DFT results

## adsorbate-free Ir(111) surface, ordered monolayer of the sulfonic acid C8H18O3S (R-SO3H → RSO3* + ½ H2, R = octyl), molecules packed at 4.49 per nm², 2 to a cell
optB88-vdW on rev-vdW-DF2 geometries results
remark: not checked against measurements; a thicker slab probably binds a little more strongly
ΔE_rxn per molecule (vs uncoated surface + gas, negative if favourable): -1.88 eV

## bare monoclinic ZrO2(-111) substrate, ordered monolayer of the thiol C6H5F9S (R-SH → RS* + H*, R = 1H,1H,2H,2H-perfluorohexyl, H* on a surface anion), molecules packed at 3.38 per nm², 3 to a cell
rev-vdW-DF2 results
remark: not checked against measurements; protons moved, so the layer isn't quite the equation's product
ΔE_rxn per molecule (vs uncoated surface + gas, negative if favourable): -1.63 eV
reaction energy per unit area relative to the uncoated surface and gas-phase molecules (negative = favorable): -5.5 eV/nm²

## hydroxylated (0001) surface of α-Al2O3 with a bridging OH coverage of 15.3 per nm², ordered monolayer of the silanetriol C6H3F5O3Si (O-H* + R-Si(OH)3 → O-Si(OH)2R* + H2O, R = pentafluorophenyl), molecules packed at 3.41 per nm², 2 to a cell
r²SCAN+rVV10 on rev-vdW-DF2 geometries results
remark: not checked against measurements; the silanes aren't cross-linked
ΔE_rxn per molecule (vs uncoated surface + gas, negative if favourable): -0.44 eV

## bare Rh(111), ordered monolayer of the phosphonic acid C10H6F17O3P (R-PO(OH)2 → RPO3H* + ½ H2, R = 1H,1H,2H,2H-perfluorodecyl), 2.3 molecules per nm², 1 per cell
BEEF-vdW on rev-vdW-DF2 geometries results
remark: not checked against measurements
ΔE_rxn per molecule (vs uncoated surface + gas, negative if favourable): -1.41 eV
bare-surface work function Φ_0: 5.36 eV

## adsorbate-free Co(0001) surface, ordered monolayer of the carboxylic acid C13H10O2 (R-COOH → RCOO* + ½ H2, R = biphenyl-4-yl), molecules packed at 3.17 per nm², 1 to a cell
BEEF-vdW on rev-vdW-DF2 geometries results
remark: not checked against measurements
ΔE_rxn per molecule (vs uncoated surface + gas, negative if favourable): -1.15 eV
bare-surface work function Φ_0: 5.14 eV

## adsorbate-free Cu(110) surface, ordered monolayer of the thiol C8H18S (R-SH → RS* + ½ H2, R = octyl), molecules packed at 5.58 per nm², 1 to a cell
rev-vdW-DF2 results
remark: not checked against measurements; without the metal adatoms that real thiolates bind; a thicker slab binds a little more weakly
ΔE_rxn per molecule (vs uncoated surface + gas, negative if favourable): -2.08 eV
reaction energy per unit area relative to the uncoated surface and gas-phase molecules (negative = favorable): -11.6 eV/nm²

## bare rutile SnO2(110), ordered monolayer of the thiol C11H22S (R-SH → RS* + H*, R = undec-10-enyl, H* on a surface anion), 3.11 molecules per nm², 2 per cell
rev-vdW-DF2 results
remark: not checked against measurements; sensitive to the slab's thickness
ΔE_rxn per molecule (vs uncoated surface + gas, negative if favourable): -2.61 eV
reaction energy per unit area relative to the uncoated surface and gas-phase molecules (negative = favorable): -8.1 eV/nm²

## bare Ta(110), ordered monolayer of the carboxylic acid C12H22O2 (R-COOH → RCOO* + ½ H2, R = undec-10-enyl), 4.35 molecules per nm², 1 per cell
optB88-vdW on rev-vdW-DF2 geometries results
remark: not checked against measurements; a carboxylate has bent over, and binds through its carbon too
ΔE_rxn per molecule (vs uncoated surface + gas, negative if favourable): -4.48 eV